Formula & Symmetry & Theory & Result \\
\hline
MgHf4N5 & I4/m & r2SCAN & ρλ along the worst axis 17.1 ×10⁻¹⁶ Ω m² \\
Sc6Ir5Al & Immm, No. 71 & r2SCAN & ρλ along the worst axis 111 ×10⁻¹⁶ Ω m² \\
Ti3SnC & Cmcm & r2SCAN & ρλ along the worst axis 38.6 ×10⁻¹⁶ Ω m² \\
La6AsS5 & C2/m, No. 12 & r2SCAN+rVV10 & ρλ along the worst axis 15.7 ×10⁻¹⁶ Ω m² \\
Sc2Ga & P63/mmc, No. 194 & r2SCAN & ρλ along the worst axis 22.9 ×10⁻¹⁶ Ω m²; transport spin polarization Pt 49 % \\
Hf6C3O2N & C2/m, No. 12 & r2SCAN & ρλ along the worst axis 24.1 ×10⁻¹⁶ Ω m² \\
Sr2Pd6P3 & P-62m & r2SCAN & ρλ along the worst axis 41.3 ×10⁻¹⁶ Ω m² \\
AgCoIrO6 & P-31c, No. 163 & r2SCAN+U & ρλ along the worst axis 39.8 ×10⁻¹⁶ Ω m² \\
Pd3Pt2Sb2 & C2/m, No. 12 & r2SCAN & ρλ along the worst axis 20.5 ×10⁻¹⁶ Ω m² \\
ZrCuZn3 & P21/m & r2SCAN & ρλ along the worst axis 25.8 ×10⁻¹⁶ Ω m² \\
Ba2AlSbAs & P21/m, No. 11 & r2SCAN+rVV10 & ρλ along the worst axis 223 ×10⁻¹⁶ Ω m² \\
MgAg4Sn & Cmmm, No. 65 & r2SCAN & ρλ along the worst axis 12.7 ×10⁻¹⁶ Ω m² \\
Y3Pt7Si4 & C2/m, No. 12 & r2SCAN & ρλ along the worst axis 38.9 ×10⁻¹⁶ Ω m² \\
TiRhCu & C2/c, No. 15 & r2SCAN & ρλ along the worst axis 23.5 ×10⁻¹⁶ Ω m² \\
MnNi5Al4 & P4/mmm, No. 123 & r2SCAN & ρλ along the worst axis 10.2 ×10⁻¹⁶ Ω m²; transport spin polarization Pt 23 % \\
VMoP & Pnma, No. 62 & r2SCAN & ρλ along the worst axis 16.4 ×10⁻¹⁶ Ω m² \\
BaAu11Al & C2/m & r2SCAN & ρλ along the worst axis 25.7 ×10⁻¹⁶ Ω m² \\
PtCu2Zn & P4/mmm, No. 123 & r2SCAN & ρλ along the worst axis 20.5 ×10⁻¹⁶ Ω m² \\
Mg3HfZr3 & P63/m & r2SCAN & ρλ along the worst axis 43.3 ×10⁻¹⁶ Ω m² \\
Sr2Au4SnSb3 & P-4m2, No. 115 & r2SCAN+rVV10 & ρλ along the worst axis 32.9 ×10⁻¹⁶ Ω m² \\
CaAuSi & C2/m, No. 12 & r2SCAN & ρλ along the worst axis 29.3 ×10⁻¹⁶ Ω m² \\
Ba6Ag2Ga & Fmmm, No. 69 & r2SCAN+rVV10 & ρλ along the worst axis 30.7 ×10⁻¹⁶ Ω m²; transport spin polarization Pt 2 % \\
CaPdAu11 & C2/m & r2SCAN & ρλ along the worst axis 23.1 ×10⁻¹⁶ Ω m² \\
Mn2Pd3 & I4/mmm, No. 139 & r2SCAN & ρλ along the worst axis 24.1 ×10⁻¹⁶ Ω m² \\